| Crystal | Symmetry | System | Theory | Remark | Result |
|---|---|---|---|---|---|
| InGaZnO₄ in the amorphous phase | - | O atom (bonded to 2 Ga and 1 Zn; 3.36 Å from the defect) at interstitial H (charge -1; as a hydroxyl; nearest metals Zn at 2.4 Å, Ga at 2.5 Å, Ga at 2.5 Å, In at 2.7 Å and Zn at 3.2 Å) | LAK on r²SCAN geometries | such values missed their lab check; a learned potential made the glass; metals trap two of the electrons, and in HSE06 such forms are almost never as stable as charge +1; includes a lasting rearrangement of the glass | C_Q(¹⁷O) 5.35 MHz |
| electron-impact dissociative attachment of GeF(OH)₂ gas forming Ge(OH)₂ and F⁻ | - | - | B2GP-PLYP-D3(BJ)//ωB97X-D3(BJ) | not checked against measurements | thermodynamic threshold (T = 0 K) -0.26 eV |
| CuAl2 | I4/mcm | free-standing 1.41 nm thick (110) film, 13 atomic layers, both faces Al-terminated and cut 1.35 Å above the next Al layer, 300 K, current along [1-1-1] | RPBE on rescaled r²SCAN geometries | not checked against measurements | ballistic conductance per unit width at E − E_F = -0.2 eV 15.6 G₀/nm; ballistic conductance per unit width at E − E_F = -0.1 eV 14.5 G₀/nm; ballistic conductance per unit width at E − E_F = +0.1 eV 14.5 G₀/nm; ballistic conductance per unit width at E − E_F = +0.2 eV 13.8 G₀/nm |
| the reaction WF6(g) + 3/2 SiH3CH3(g) → W(s) + 3/2 SiF4(g) + 9/4 H2(g) + 3/2 CH3(g) | - | - | optB88-vdW//rev-vdW-DF2 | this method missed its lab check, putting depositions too far uphill | electronic energy change of the reaction, ΔE -1.55 eV; thermodynamic driving force as ΔG of reaction at 200 °C, each gas at 1 bar -3.35 eV; thermodynamic driving force as ΔG of reaction at 300 °C, each gas at 1 bar -3.67 eV; thermodynamic driving force as ΔG of reaction at 400 °C, each gas at 1 bar -4.00 eV |
| O-site F in amorphous Ga-Zn mixed oxide ([Ga]:[Zn] = 1:1) | - | at an O site originally bonded to Ga at 1.79 Å, Zn at 1.90 Å, Zn at 1.95 Å, Fermi level at the conduction band minimum, against ½F2 and ½O2 | HSE06 (relaxed in HSE06) | a learned potential made the glass; not checked against measurements; one site in one model | defect formation energy, q = +1 -0.25 eV |
| single interstitial Ca atom in a-Si₄O₅N₂ | - | Fermi level at mid-gap | PBEsol on r²SCAN geometries | not checked against measurements; a learned potential made the glass; no lower charge was tried | energetically favoured charge state 0.00 e |
| Al | Fm3̄m | complex formed by two interstitial hydrogen atoms, 108-site supercell, 1.93 Å apart, sharing 3 host neighbours, one H beside 4 Al, one H beside 6 Al | PBEsol on rescaled r²SCAN geometries | not checked against measurements; takes r2SCAN's k-mesh correction, which is too large for this functional | E_b (positive if bound) -0.049 eV |
| S-decorated O vacancy near the interface of amorphous SiO₂ on amorphous InGaZnO₄ (interface model 2) | - | 5.7 Å into the amorphous SiO2 from interface 1 | HISS | one site in one model; not checked against measurements | passivation reaction energy (negative if exothermic) exchanging atoms with orthorhombic S8 (Fermi level at mid-gap of amorphous InGaZnO4) -0.13 eV; ΔE for passivation by H₂S with H₂ released, negative if exothermic, E_F at mid-gap of a-InGaZnO₄ 0.36 eV |
| amorphous SiO₂ surface bearing 4.1 OH groups per nm² | - | reaction [C4H10O2Si]H* + MoCl5 → [C4H10O2Si]MoCl4* + HCl at a full inhibitor layer of butyltrihydroxysilane (bound by Si(nBu)(OH)3 + H* → SiC4H11O2* + H2O; 2.8 per nm²), less one molecule per cell,, 1.45 nm² cell | r²SCAN+rVV10 | an unconfirmed saddle; one patch of a glass that a learned potential made; the slab has a lower form | Bader partial charge on the reacting O atom in the transition-state structure -1.33 e; Bader partial charge on the reacting H atom in the transition-state structure 0.52 e; Bader partial charge on the reacting Mo atom in the transition-state structure 2.20 e; Bader partial charge on the reacting Cl atom in the transition-state structure -0.49 e |
| Mn at the Σ9 (114)[11̄0] symmetric tilt grain boundary in bcc Mo | - | substituting for Mo, 1.19 solute atoms per nm² | LDA + Landauer transport | the same calculation in r2SCAN missed its lab check on pure metals' clean boundaries; what a magnetic solute adds depends strongly on the functional; the functionals differ on the solute's moment; may not be converged; its magnetic state is unsure | change in specific resistance relative to the clean grain boundary -0.016 fΩ m²; RA product 0.809 fΩ m²; mean electron reflectance 51.0 %; areal Landauer conductance 0.6299 ×10¹⁵ S/m² |
| aqueous conversion of [MoCl3(OH)(H2O)2] (octahedral, triplet) to [MoCl3(OH)(H2O)2] (octahedral, singlet) | - | - | r²SCAN-D4/SMD//B3LYP-D4 with no outer waters | not checked against measurements | standard Gibbs energy difference (products − reactants) at 25 °C 98.9 kJ/mol |
| gaseous [Ti(NEtMe)4]2 | - | - | PBE0-D3(BJ) | - | dipole moment 0.00 D; E_HOMO -5.69 eV; calculated ε_LUMO − ε_HOMO 5.27 eV; zero-point vibrational energy (ZPVE) 2314.7 kJ/mol; standard absolute molar entropy, 298 K 1222 J/(mol K); harmonic vibrational frequency of the most intense IR band 2970 cm-1 |